Calculated properties

Calculations on Li2NaBi (space group Fm-3m) (fixed Li2AgBi cell) with LDA yield an average distance from each atom to its closest neighbor of 2.815 Å and an average Na-site bond length (8 nearest neighbors) of 2.815 Å.

With GGA-PBEsol, we obtain for a sheet of In3GaSe4 (+4% biaxial strain in its plane) an average distance from each atom to its closest neighbor of 2.606 Å, a z_max − z_min of the atomic positions of 5.157 Å, a minimum distance from Ga to its nearest neighbors of 2.505 Å and a maximum distance from Ga to its first-shell neighbors of 2.631 Å.

Calculations on ScPb2BiO6 (space group Amm2) (fixed ScPb2TaO6 cell) with r²SCAN yield an average distance from each atom to its closest neighbor of 2.109 Å and an average Bi-site bond length (6 nearest neighbors) of 2.061 Å.

With PBE+D3(BJ), we obtain for AlBNP (space group P-6m2) (uniaxial ε_[11-20] = -4.5%, ε⊥ = 0) an average distance from each atom to its closest neighbor of 1.777 Å, a minimum distance from P to its nearest neighbors of 1.775 Å and a maximum distance from P to its first-shell neighbors of 1.796 Å.

With GGA-PBE, we obtain for TaMoIn6 (space group P4/mmm) (+1.5% biaxial strain in the (100) plane, other dimensions held) an average distance from each atom to its closest neighbor of 3.012 Å, a minimum distance from Ta to its nearest neighbors of 3.012 Å and a maximum distance from Ta to its first-shell neighbors of 3.238 Å.

Calculations on ordered PbZr0.5Hf0.5O3 (space group P4mm) ((001) plane strained biaxially by +1%, remaining dimensions unchanged) with GGA-PBE yield an average distance from each atom to its closest neighbor of 2.162 Å, a minimum distance from O to its nearest neighbors of 1.981 Å and a maximum distance from O to its first-shell neighbors of 2.252 Å.

With GGA-PBE, we obtain for a sheet of InI (in-plane uniaxial ε = +1%, ⊥ shortest lattice translation, other dimensions kept constant) an average distance from each atom to its closest neighbor of 3.233 Å, a z_max − z_min of the atomic positions of 3.420 Å, a minimum distance from In to its nearest neighbors of 3.233 Å and a maximum distance from In to its first-shell neighbors of 3.516 Å.

Calculations on ordered Sn0.25Si0.75O2 (space group Cmmm) (strained +2.25% in shear between [010] and [001]) with r²SCAN yield an average distance from each atom to its closest neighbor of 1.798 Å, a minimum distance from O to its nearest neighbors of 1.761 Å and a maximum distance from O to its first-shell neighbors of 2.174 Å.

With GGA-PBEsol, we obtain for ordered Cd0.625Zn0.375S0.125Se0.875 (space group R3m) ((0001) plane strained biaxially by -3.6%, remaining dimensions unchanged) an average distance from each atom to its closest neighbor of 2.468 Å, a minimum distance from Cd to its nearest neighbors of 2.457 Å and a maximum distance from Cd to its first-shell neighbors of 2.579 Å.

Calculations on In2B2N3P (space group Pmm2) (fixed Ga2B2N3P cell) with rev-vdW-DF2 yield an average distance from each atom to its closest neighbor of 1.615 Å and an average first-shell bond length around the In site of 2.002 Å.

Calculations on Ni3In2Sb2 (space group C2/m) (strained +1.5% in shear between [100] and [010]) with GGA-PBE yield an average distance from each atom to its closest neighbor of 2.622 Å, a minimum distance from Ni to its nearest neighbors of 2.620 Å and a maximum distance from Ni to its first-shell neighbors of 2.781 Å.

Calculations on TiSSe (space group P-3m1) (on the lattice of HfSSe) with r2SCAN+D3(BJ) yield an average distance from each atom to its closest neighbor of 2.538 Å and an average Ti-site bond length (6 nearest neighbors) of 2.538 Å.

With GGA-PBEsol, we obtain for YLuO3 (space group P21/m) (on the lattice of LaLuO3) an average distance from each atom to its closest neighbor of 2.243 Å and an average Y-site bond length (6 nearest neighbors) of 2.366 Å.

With GGA-PBE, we obtain for rock-salt NaBr (space group Fm-3m) (uniaxial ε_[001] = +3%, ε⊥ = 0) an average distance from each atom to its closest neighbor of 3.011 Å, a minimum distance from Na to its nearest neighbors of 3.011 Å and a maximum distance from Na to its first-shell neighbors of 3.101 Å.

With GGA-PBE, we obtain for Ta2TiC3 (space group P-3m1) (fixed Hf2TiC3 cell) an average distance from each atom to its closest neighbor of 2.268 Å and an average Ta-site bond length (6 nearest neighbors) of 2.277 Å.

Calculations on a sheet of C (+2.4% in-plane biaxial strain) with GGA-PBEsol yield an average distance from each atom to its closest neighbor of 1.455 Å, a z_max − z_min of the atomic positions of 0.000 Å, a minimum distance from C to its nearest neighbors of 1.455 Å and a maximum distance from C to its first-shell neighbors of 1.455 Å.

Calculations on Ga2NAs (space group R3m) (uniaxial ε_[1-100] = +1.5%, ε⊥ = 0) with GGA-PBE yield an average distance from each atom to its closest neighbor of 2.121 Å, a minimum distance from Ga to its nearest neighbors of 1.969 Å and a maximum distance from Ga to its first-shell neighbors of 2.208 Å.

With GGA-PBE, we obtain for InScNP (space group P3m1) ((0001) plane strained biaxially by +2.25%, remaining dimensions unchanged) an average distance from each atom to its closest neighbor of 2.308 Å, a minimum distance from N to its nearest neighbors of 2.226 Å and a maximum distance from N to its first-shell neighbors of 2.284 Å.

Calculations on MgI2O6 (space group P21) (strained +6.75% in shear between [010] and [001]) with GGA-PBE yield an average distance from each atom to its closest neighbor of 1.859 Å, a minimum distance from Mg to its nearest neighbors of 2.022 Å and a maximum distance from Mg to its first-shell neighbors of 2.205 Å.

Calculations on ordered Ge0.75Si0.25O2 (space group P2) (strained +3% in shear between [001] and [010]) with GGA-PBE yield an average distance from each atom to its closest neighbor of 1.842 Å, a minimum distance from O to its nearest neighbors of 1.786 Å and a maximum distance from O to its first-shell neighbors of 2.015 Å.

With GGA-PBE, we obtain for AgInAu2Sn (space group P3m1) ((10-10) plane strained biaxially by +2.4%, remaining dimensions unchanged) an average distance from each atom to its closest neighbor of 2.855 Å, a minimum distance from Sn to its nearest neighbors of 2.874 Å and a maximum distance from Sn to its first-shell neighbors of 3.651 Å.

With GGA-PBEsol, we obtain for SnSi2O6 (space group C222) (uniaxial ε_[010] = +2.4%, ε⊥ = 0) an average distance from each atom to its closest neighbor of 1.659 Å, a minimum distance from Si to its nearest neighbors of 1.621 Å and a maximum distance from Si to its first-shell neighbors of 1.628 Å.

Calculations on ordered BaZr0.5Ti0.5O3 (space group Fm-3m) (uniaxial ε_[110] = -1.5%, ε⊥ = 0) with LDA yield an average distance from each atom to its closest neighbor of 2.137 Å, a minimum distance from O to its nearest neighbors of 1.947 Å and a maximum distance from O to its first-shell neighbors of 2.081 Å.

With GGA-PBEsol, we obtain for Mn3Ni2AgP3 (space group Amm2) ((001) plane strained biaxially by +1.6%, remaining dimensions unchanged) an average distance from each atom to its closest neighbor of 2.275 Å, a minimum distance from Ag to its nearest neighbors of 2.417 Å and a maximum distance from Ag to its first-shell neighbors of 2.832 Å.

Calculations on Hf3SnO8 (space group P4/mmm) (fixed Hf3GeO8 cell) with GGA-PBE yield an average distance from each atom to its closest neighbor of 2.185 Å and an average Sn-site bond length (8 nearest neighbors) of 2.191 Å.

With GGA-PBEsol, we obtain for LuMnCo (space group Imma) (on the lattice of ScMnCo) an average distance from each atom to its closest neighbor of 2.478 Å and an average Lu-site bond length (16 nearest neighbors) of 2.861 Å.

With GGA-PBE, we obtain for ordered In0.75Ga0.25As (space group P-43m) (fixed In3GaSb4 cell) an average distance from each atom to its closest neighbor of 2.782 Å and an average As-site bond length (4 nearest neighbors) of 2.830 Å.

Calculations on Al2NP (space group P3m1) ((0001) plane strained biaxially by +1%, remaining dimensions unchanged) with GGA-PBEsol yield an average distance from each atom to its closest neighbor of 2.034 Å, a minimum distance from N to its nearest neighbors of 1.902 Å and a maximum distance from N to its first-shell neighbors of 2.070 Å.

Calculations on MgSnO3 (space group I4/mcm) (on the lattice of MgTiO3) with GGA-PBE yield an average distance from each atom to its closest neighbor of 2.000 Å and an average Sn-site bond length (6 nearest neighbors) of 1.966 Å.

Calculations on a sheet of GeSc2Te4 (uniaxial strain of +2.4% parallel to the shortest primitive vector) with GGA-PBEsol yield an average distance from each atom to its closest neighbor of 2.861 Å, a z_max − z_min of the atomic positions of 10.19 Å, a minimum distance from Te to its nearest neighbors of 2.810 Å, a maximum distance from Te to its first-shell neighbors of 3.055 Å and an in-plane lateral strain of -0.524 %.

Calculations on ordered Ga0.5Al0.5P (space group R3m) (fixed GaAlAs2 cell) with GGA-PBEsol yield an average distance from each atom to its closest neighbor of 2.455 Å and an average P-site bond length (4 nearest neighbors) of 2.456 Å.

Calculations on a sheet of HfWTe2Se2 with GGA-PBE yield an average distance from each atom to its closest neighbor of 2.660 Å, a z_max − z_min of the atomic positions of 3.512 Å, a lattice parameter a of 3.639 Å, a cell parameter along the b axis of 6.282 Å and an average W-site bond length (6 nearest neighbors) of 2.685 Å.